{"formula": "cubic BiSb4S8", "sg": "F-43m", "xc": "r²SCAN+rVV10, from the optical spectrum", "plasma energy of the free electrons [eV]": 1.08}
{"formula": "trigonal CdIr2Se4", "sg": "P-3m1", "xc": "HSE", "lattice thermal conductivity along a at 300 K by the Boltzmann equation in HSE06 [W/(m K)]": 1.86, "lattice thermal conductivity along b at 300 K by the Boltzmann equation in HSE06 [W/(m K)]": 1.86, "lattice thermal conductivity along c at 300 K by the Boltzmann equation in HSE06 [W/(m K)]": 0.56, "free path beyond which half of the heat is carried at 300 K by the Boltzmann equation in HSE06 [nm]": 8.5, "mean lattice thermal conductivity with one isotope of each element at 300 K by the Boltzmann equation in HSE06 [W/(m K)]": 1.44, "share of the heat-carrying phonons' scattering that is by four-phonon collisions at 300 K by the Boltzmann equation in HSE06 [%]": 21.6}